transition-state theory on r²SCAN+rVV10 predicts that the reaction MoCl5 → MoCl4* + Cl* at a full inhibitor layer of octylphosphonic acid (bound by OctPO3H2 → PC8H18O3* + ½ H2; 5.0 per nm²), less one molecule per cell, on clean TiN(100) (cell footprint 1.78 nm², gas pressure set to 10 Pa) (remark: not checked against measurements; an unconfirmed saddle; each molecule is taken to wait as the bound ion; the adsorbed precursor is ionized, so this holds only at about one per cell; with estimated vibrations) has an Arrhenius activation energy of the reaction from the adsorbed state at 400 °C of 0.31 eV, a log10 of the pre-exponential factor for the reaction from the adsorbed state in s⁻¹ at 400 °C of 10.8, a log10(k/s⁻¹) from the adsorbed state at 400 °C of 8.5 and a log10 of the site-normalized forward reaction rate in s⁻¹ at 400 °C, treating the reaction as irreversible of 4.1. transition-state theory on r²SCAN+rVV10 gives TiI4 adsorbed on a full inhibitor layer of (dimethylamino)trimethylsilane (bound by SiMe3(NMe2) + H* → SiC3H9* + C2H7N; 2.8 per nm²), less one molecule per cell, on a-SiO<sub>2</sub> (4.1 OH/nm²) (cell footprint 1.45 nm², gas pressure set to 10 Pa) (remark: not checked against measurements; one patch of a glass that a learned potential made; the slab has a lower form; with estimated vibrations) a log10 of the equilibrium site occupancy (fraction of sites) by the intact molecule at 400 °C, neglecting reactions of -10.3. r²SCAN+rVV10 predicts that the reaction O-H* + MoCl5 → O-MoCl4* + HCl on monoclinic HfO<sub>2</sub>(001) (aminated, bridging NH<sub>2</sub>: 3.8 nm⁻², bridging OH: 3.8 nm⁻²) (1.06 nm² surface unit cell) (remark: this method missed its lab check on barriers; the adsorbed molecule has a nearly broken bond; the slab has a lower form) has an energy barrier with respect to the adsorbed state of 0.62 eV. ωB97M-V//r²SCAN+rVV10 gives the reaction C8H11O3Si* + H2 → C8H12O3Si + H* at a full inhibitor layer of trimethoxy(phenyl)silane (bound by SiPh(OMe)3 + H* → SiC8H11O2* + CH4O; 1.8 per nm²) on a-Al<sub>2</sub>O<sub>3</sub> (7.2 OH/nm²) (1.11 nm² surface unit cell) (remark: r2SCAN+rVV10 missed its lab check on layers' densities and losses; crowded by its periodic images; one patch of a glass that a learned potential made; the slab has a lower form) an energy barrier with respect to the adsorbed state of 1.96 eV and an E<sub>TS</sub> − E(separated reactants) of 1.84 eV. transition-state theory on optB88-vdW//r²SCAN+rVV10 predicts that the reaction MoCl5 → MoCl4* + Cl* at a full inhibitor layer of pyridine (bound by pyridine → C5H4N* + ½ H2; 4.2 per nm²) on clean Pt(111) (cell footprint 1.67 nm², gas pressure set to 10 Pa) (remark: not checked against measurements; a product has no bond to the surface, and might desorb; each molecule is taken to wait as the bound ion; with estimated vibrations) has a log10 of the backward rate constant (s⁻¹) at 400 °C of 9.9. transition-state theory on r²SCAN+rVV10 predicts that the reaction [C6H6N]* + HfCl4 → Cl* + [C6H6N]HfCl3 at a full inhibitor layer of aniline (bound by aniline → C6H6N* + ½ H2; 3.5 per nm²) on O-precovered W(110) (θ = 0.5 ML, threefold hollows, 2×1 structure) (cell footprint 1.70 nm², gas pressure set to 10 Pa) (remark: not checked against measurements; from a constrained structure, not a true saddle; the top may be a constrained point on the way into the layer; with estimated vibrations) has a log10 of the site-normalised net rate (s⁻¹) at 150 °C, parallel reactions not considered of -13.0, a log10 of the site-normalised net rate (s⁻¹) at 250 °C, parallel reactions not considered of -10.5 and a log10 of the site-normalised net rate (s⁻¹) at 350 °C, parallel reactions not considered of -8.8. transition-state theory on optB88-vdW//r²SCAN+rVV10 predicts that the reaction [C4H9S]* + CoCp2 → C5H5* + [C4H9S]Co(C5H5) (CoCp2 = bis(cyclopentadienyl)cobalt) at a full inhibitor layer of butanethiol (bound by BuSH → C4H9S* + ½ H2; 5.7 per nm²), less one molecule per cell, on bare Ru(0001) (1.57 nm² cell, gas at 10 Pa) (remark: not checked against measurements; from a constrained structure, not a true saddle; the separated products may be too high; the true top may be higher; with estimated vibrations) has a log10 of the site-normalised net rate (s⁻¹) at 150 °C, parallel reactions not considered of -17.4, a log10 of the site-normalised net rate (s⁻¹) at 250 °C, parallel reactions not considered of -14.3 and a log10 of the site-normalised net rate (s⁻¹) at 350 °C, parallel reactions not considered of -12.1. r²SCAN+rVV10 gives the reaction Hf(NEtMe)4 → C12H31HfN4* + H* (by C-H scission; Hf(NEtMe)4 = tetrakis(ethylmethylamido)hafnium) on native-oxide model for ruthenium consisting of a disordered RuO<sub>2</sub> layer on Ru(0001) with 3.8 OH per square nanometre (1.57 nm² surface unit cell) (remark: not checked against measurements; one patch of a glass that a learned potential made) a ΔE<sub>r</sub> for forming the adsorbed products from the non-interacting reactants of -3.07 eV. transition-state theory on HSE06-D3(BJ)//r²SCAN+rVV10 gives the reaction O-[C5H13O2Si]* + MoCl5 → O-MoCl4* + [C5H13O2Si]Cl at a full inhibitor layer of trimethoxy(propyl)silane (bound by Si(nPr)(OMe)3 + H* → SiC5H13O2* + CH4O; 2.0 per nm²), less one molecule per cell, on amorphous WO3 with 4.1 OH per nm² (a model of tungsten's native oxide) (1.46 nm² cell, gas at 10 Pa) (remark: not checked against measurements; an unconfirmed saddle; one patch of a glass that a learned potential made; with estimated vibrations) a log10(k/s⁻¹) from the adsorbed state at 400 °C of 3.1. ωB97M-V//r²SCAN+rVV10 gives the reaction O-H* + HfCl4 → O-HfCl3* + HCl at a full inhibitor layer of ethanol (bound by EtOH + OH* → C2H5O* + H2O; 3.4 per nm²), less one molecule per cell, on a-MoO<sub>3</sub> with 4.1 OH/nm² (Mo native oxide model) (1.46 nm² surface unit cell) (remark: not checked against measurements; from a constrained structure, not a true saddle; one patch of a glass that a learned potential made; the products lie above the transition state) an E<sub>TS</sub> − E(separated reactants) of -0.47 eV and a change in transition-state energy due to the inhibitor (inhibited − uninhibited, most favorable site on each) of -0.03 eV. transition-state theory on r²SCAN+rVV10 predicts that RuO4 adsorbed on a full inhibitor layer of butyltrihydroxysilane (bound by Si(nBu)(OH)3 → SiC4H11O3* + ½ H2; 5.4 per nm²) on clean Cu(111) (cell footprint 1.48 nm², gas pressure set to 10 Pa) (remark: not checked against measurements; the reference layer relaxed to a lower form; with estimated vibrations) has a log10 of the equilibrium site occupancy (fraction of sites) by the intact molecule at 250 °C, neglecting reactions of -6.7. r²SCAN+rVV10 gives H2 adsorbed on β-Si3N4(0001) with 6.0 OH and 6.0 NH per nm², carrying the product of O-H* + Ru(dmpd)2 → O-Ru(dmpd)* + Hdmpd (1.50 nm² cell) (remark: the precursor's own reaction is doubtful; the slab has a lower form) a d(H_ads–Ru_surf), shortest of 1.68 Å, an increase in d(H-H) over its gas-phase value for the adsorbed molecule's most stretched H-H bond of 18 % and a q<sub>Bader</sub> of the adsorbed molecule of -0.02 e. transition-state theory on rev-vdW-DF2//r²SCAN+rVV10 predicts that the reaction [C5H14NSi]* + Ru(EtCp)2 → EtCp* + [C5H14NSi]Ru(EtCp)* (Ru(EtCp)2 = bis(ethylcyclopentadienyl)ruthenium) at a full inhibitor layer of (dimethylamino)trimethylsilane (bound by SiMe3(NMe2) → SiC5H14N* + ½ H2; 2.0 per nm²) on clean Rh(111) (cell footprint 0.99 nm², gas pressure set to 10 Pa) (remark: not checked against measurements; crowded by its periodic images; from a constrained structure, not a true saddle; its electronic state is in doubt; r2SCAN+rVV10's magnetism here may be an artefact; the final products' energy is unknown; with estimated vibrations) has a log10 of the site-normalised net rate (s⁻¹) at 150 °C, parallel reactions not considered of -63.3, a log10 of the site-normalised net rate (s⁻¹) at 250 °C, parallel reactions not considered of -51.4 and a log10 of the site-normalised net rate (s⁻¹) at 350 °C, parallel reactions not considered of -43.4. rev-vdW-DF2//r²SCAN+rVV10 gives the reaction Ru(EtCp)2 → C14H17Ru* + H* (by C-H scission, on the surface's metal atoms; Ru(EtCp)2 = bis(ethylcyclopentadienyl)ruthenium) on O-precovered Mo(110) (θ = 0.5 ML, threefold hollows, 2×1 structure) (1.12 nm² surface unit cell) (remark: r2SCAN+rVV10 missed its lab check on barriers) an energy barrier with respect to the adsorbed state of 0.70 eV and an E<sub>TS</sub> − E(separated reactants) of -0.23 eV. r²SCAN+rVV10 gives the reaction Si-H* + Hf(NEtMe)4 → Si-Hf(NEtMe)3* + HNEtMe (Hf(NEtMe)4 = tetrakis(ethylmethylamido)hafnium) on Si(100)-(2×1), with one NH2 and one H on each dimer, and every NH2 on the same side of the row (1.18 nm² cell) (remark: this method missed its lab check on barriers; a lower path may exist; crowded by its periodic images) an energy barrier with respect to the adsorbed state of 1.12 eV and an E<sub>TS</sub> − E(separated reactants) of 0.15 eV.